Calculated properties

1. CdZnGeS4 (I-4): PET-OMat-S+D3(BJ) (machine-learned potential) formation energy from the elements -0.63 eV/atom
2. Sn2InN (R3m): DFT-r2SCAN formation energy from the elements 0.33 eV/atom
3. rhombohedral Tl3BiSe3 (#160): DFT-PBEsol formation energy from the elements -0.31 eV/atom
4. rhombohedral Cd5SSeTe3 (#160): DFT (LDA) (remark: doubtful: it includes the strain energy of another functional's geometry) formation energy from the elements -0.40 eV/atom
5. orthorhombic Cu2ZnGeSe2Te2 (#42): DFT-HSE06 (remark: doubtful: it includes the strain energy of another functional's geometry) formation energy from the elements -0.37 eV/atom
6. monoclinic MnRuAs4 (#10): RPA@PBEsol (remark: doubtful: it includes the strain energy of another functional's geometry) formation energy from the elements -0.35 eV/atom
7. Cd2YSnN (P4/mmm): PET-OMat-S (machine-learned potential) formation energy from the elements -0.26 eV/atom
8. rhombohedral Pt4Ge4Te3S (#146): DFT-r2SCAN formation energy from the elements -0.48 eV/atom
9. cubic Mg2Ta2O7 (#227): DFT-r2SCAN formation energy from the elements -2.92 eV/atom
10. Ti4NbCo (P4/mmm): DFT-PBEsol formation energy from the elements -0.10 eV/atom
11. tetragonal TiW2Ir (#131): DFT (LDA) formation energy from the elements -0.32 eV/atom
12. tetragonal LuMn2Si2 (#139): DFT-r2SCAN (remark: doubtful) formation energy from the elements -0.62 eV/atom